Simulation summary

With DFT-PBEsol, we obtain for Cr8N in P4_2/mnm, tetragonal (with the lattice vectors of V8N) a density of states within about 0.4 eV of the Fermi energy of 1.150 states/eV per atom, a G_VRH of 86.04 GPa, a Young's modulus (Voigt–Reuss–Hill average) of 217.1 GPa, a single-crystal elastic constant C11 of 257.1 GPa, a single-crystal elastic constant C12 of 116.5 GPa and a single-crystal elastic constant C13 of 74.96 GPa.
Calculations on LaPtGe2 in Cmcm (+2.4% uniaxial strain along [010]) with DFT-PBEsol yield a density of states within about 0.2 eV of the Fermi energy of 0.357 states/eV per atom, an energy difference ΔE with respect to the unstrained lattice of 3.962 meV per atom and a stress along the uniaxial loading direction (positive for tension) of 2.532 GPa.
Calculations on Ta2MoAl7Co in Cm, monoclinic with hybrid DFT (HSE06) yield a density of states within about 0.4 eV of the Fermi energy of 0.286 states/eV per atom.
With hybrid DFT (HSE06), we obtain for ordered AgZnAl0.5Ga0.5Te3 in P1, triclinic a θD from elastic constants of 201.9 K.